Calculated properties

formula	symmetry	system	theory	remark	formation enthalpy [eV]
La3HfSb5	P63/mcm	neutral antimony monovacancy (7-fold site), relative to the pure elements, supercell of 36 atoms	MACE-MPA-0 (machine-learned potential)	-	2.1
Ta3Nb2CrC6	P3m1	neutral tantalum-on-niobium antisite defect (site 2 of 2), relative to the pure elements, supercell of 48 atoms	DFT-PBEsol	-	-0.1
ordered CdS0.25Te0.75	R3m	neutral tellurium monovacancy (site 1 of 3), relative to the pure elements, supercell of 32 atoms	r2SCAN+SOC	doubtful: it includes the strain energy of another functional's geometry	2.9
TiMo2TaS8	P-6m2	neutral sulfur-on-molybdenum antisite defect, relative to the pure elements, supercell of 36 atoms	r2SCAN+rVV10	doubtful	5.8
PtPdIn	C2/m	neutral platinum monovacancy (next to 6 In, 4 Pd and 2 Pt), relative to the pure elements, supercell of 36 atoms	BLYP	doubtful: it includes the strain energy of another functional's geometry	0.3
Ca2CuN2	I4/mmm	neutral interstitial copper, relative to the pure elements, supercell of 25 atoms	r2SCAN-L	doubtful: it includes the strain energy of another functional's geometry	1.7
ordered FeGa0.5Al0.5	Pm-3m	neutral iron-on-gallium antisite defect (site 2 of 2), relative to the pure elements, supercell of 32 atoms	rMS-RPBEl	doubtful: it includes the strain energy of another functional's geometry	0.2
Se	P212121	neutral Se vacancy (site 2 of 4), 32-atom cell, from the pure elements	r2SCAN+D3(BJ)	-	0.2
ScGaN2	C2/m	neutral N vacancy (next to 2 Ga and 4 Sc), 32-atom cell, from the pure elements	DFT-HSE06	doubtful: it includes the strain energy of another functional's geometry	3.6
HfZrMoZn	F-43m	neutral molybdenum monovacancy, relative to the pure elements, supercell of 32 atoms	DFT-r2SCAN	-	0.8
KNaMg2P2	P4mm	neutral potassium-on-sodium antisite defect, relative to the pure elements, supercell of 24 atoms	DFT-HSE06	doubtful: it includes the strain energy of another functional's geometry	-0.1
TiTa2VSi8	C2	neutral Si vacancy (next to 2 Si, 4 Ta and 2 V), 36-atom cell, from the pure elements	DFT-r2SCAN	-	-0.9